crystal & space group & case & method & remark & result \\
\hline
CTa2 & P-3m1 & Fe impurity, chemical potentials bounded by the elemental phases or spontaneous vacancy formation, competing compounds not considered & RPBE on r2SCAN geometries & not checked against measurements & Q_int (equilibrium, Ta-rich, from the most stable site) 4.56 eV; Q_int (equilibrium, C-rich, from the most stable site) 5.55 eV \\
RuSi & Pm-3m & dissolved Ti, rich limits set by the pure elements or spontaneous vacancies, ignoring other compounds & r²SCAN & not checked against measurements & Q_int (equilibrium, Ru-rich, from the most stable site) 9.28 eV; Q_int (equilibrium, Si-rich, from the most stable site) 9.01 eV \\